{"formula": "ZrFe₄Au", "sg": "F4̄3m", "xc": "MACE-MPA-0 (machine-learned potential)", "volume [Å³ per atom]": 14.2}
{"formula": "Na2SrSbH", "sg": "P4/mmm", "xc": "DFT-r2SCAN", "volume [Å³ per atom]": 23.9}
{"formula": "AcScTeO₆", "sg": "P312", "case": "ε_[0001] = +1%, uniaxial", "xc": "revTPSS", "volume [Å³ per atom]": 15.0}
{"formula": "MgZnO₂", "sg": "P4̄m2", "case": "ε_[001] = +2%, uniaxial", "xc": "DFT-PBEsol", "volume [Å³ per atom]": 11.9}
{"formula": "TaW₃N₄", "sg": "Amm2", "xc": "PET-OMAD-S (machine-learned potential)", "volume [Å³ per atom]": 10.2}
{"formula": "CaV₂O₆", "sg": "C2/m", "xc": "DFT-PBEsol", "remark": "doubtful: two programs disagree under PBEsol", "volume [Å³ per atom]": 14.9}
{"formula": "HfTaNbSi6", "sg": "P2", "xc": "r²SCAN+D3(BJ)", "volume [Å³ per atom]": 14.7}
{"formula": "Hf₃TaN₃", "sg": "R3m", "xc": "DFT-PBEsol", "volume [Å³ per atom]": 12.7}
{"formula": "Mg₂CdZnTe₄", "sg": "Pmm2", "xc": "DFT-r2SCAN", "volume [Å³ per atom]": 32.8}
{"formula": "SrPt₃Sn₂", "sg": "P6/mmm", "xc": "PET-MAD-S 1.6 (machine-learned potential)", "volume [Å³ per atom]": 21.0}
{"formula": "MgZn₃Se₃Te", "sg": "Amm2", "case": "(001) in-plane biaxial strain of -3%", "xc": "GAM", "volume [Å³ per atom]": 26.3}
{"formula": "YMn₂Si₂", "sg": "I4/mmm", "xc": "DFT-r2SCAN", "remark": "doubtful", "volume [Å³ per atom]": 15.8}